| Compound | Space group | System | Method | Remark | Result |
|---|---|---|---|---|---|
| alpha-quartz SiO2 | - | substitutional P on the Si site, most stable geometry for each charge state | DFT-r2SCAN | not checked against measurements | relaxation volume at charge +1, Fermi level at the top of the valence band -10.9 Å³; relaxation volume ΔV_rel of the +1 charge state, Fermi energy at the conduction band edge 4.0 Å³; gradient of formation energy against tensile biaxial strain, (001) plane, charge +1, p-type limit (EF at VBM) 52 meV/%; lowest slope of formation energy vs. tensile strain among defect orientations, uniaxial stress along [100], charge +1, Fermi level at the valence band maximum 9 meV/%; strain coefficient of the formation energy (tension positive) for uniaxial loading along [100] with free lateral relaxation, most positive over orientations, charge +1, Fermi level at EV 28 meV/% |
| diamond (C) | - | N interstitial defect, most stable geometry for each charge state | DD-r²SCAN | - | relaxation volume at charge +1, Fermi level at the top of the valence band 9.8 Å³; relaxation volume ΔV_rel of the +1 charge state, Fermi energy at the conduction band edge 10.6 Å³; min. slope of formation energy vs. (001) biaxial tensile strain across orientational variants of the defect, q = +1, EF = VBM -732 meV/%; maximum dE_f/dε over defect orientations for biaxial tensile strain in the (001) plane, q = +1, EF at the VBM -161 meV/%; lowest slope of formation energy vs. tensile strain among defect orientations, uniaxial stress along [110], charge +1, Fermi level at the valence band maximum -362 meV/%; strain coefficient of the formation energy (tension positive) for uniaxial loading along [110] with free lateral relaxation, most positive over orientations, charge +1, Fermi level at EV -61 meV/% |
| 3C-SiC | - | substitutional O on the C site, most stable geometry for each charge state | DD-r²SCAN | not checked against measurements | relaxation volume in charge state 0 0.8 Å³; slope of the defect formation energy versus biaxial strain in the (001) plane (tensile positive) for charge state 0 -15 meV/%; strain derivative of the defect formation energy for uniaxial stress along [110] (tensile strain positive), charge state 0, minimum over defect orientations -49 meV/%; strain sensitivity of the defect formation energy under [110] uniaxial tensile stress, signed maximum over orientations (q = 0) 34 meV/% |
| α-GaN | - | Pd interstitial defect, at the lowest point of the migration energy curve | DFT-PBEsol | a rival form or path lies close; not checked against measurements | relaxation volume at charge +2, Fermi level at the top of the valence band 19.2 Å³; relaxation volume ΔV_rel of the +2 charge state, Fermi energy at the conduction band edge 30.4 Å³ |
| baddeleyite-type HfO2 | - | Al–F complex (Al_Hf–F_O), most stable geometry for each charge state | DD-r²SCAN | not checked against measurements | relaxation volume in charge state 0 -2.7 Å³; slope of the defect formation energy versus biaxial strain in the (001) plane (tensile positive) for charge state 0 143 meV/%; slope of defect formation energy vs. axial tensile strain, uniaxial stress in the [100] direction, q = 0 15 meV/% |
| α-Al2O3 | - | substitutional Zr on the Al site, most stable geometry for each charge state | DD-r²SCAN | not checked against measurements | relaxation volume in charge state 0 12.0 Å³ |
| diamond cubic Si | Fd-3m | interstitial Ar, in the lowest form on its migration path | DFT-HSE06 | a rival form or path lies close; the same calculation in r2SCAN missed its lab check | relaxation volume in charge state 0 24.1 Å³ |
| β-Si3N4 | - | substitutional Mg on the Si site, most stable geometry for each charge state | DFT-HSE06 | not checked against measurements | relaxation volume at charge -2, Fermi level at the top of the valence band 10.1 Å³; relaxation volume ΔV_rel of the -2 charge state, Fermi energy at the conduction band edge 5.7 Å³; gradient of formation energy against tensile biaxial strain, (001) plane, charge -2, p-type limit (EF at VBM) -211 meV/%; lowest slope of formation energy vs. tensile strain among defect orientations, uniaxial stress along [100], charge -2, Fermi level at the valence band maximum -98 meV/%; strain coefficient of the formation energy (tension positive) for uniaxial loading along [100] with free lateral relaxation, most positive over orientations, charge -2, Fermi level at EV -21 meV/% |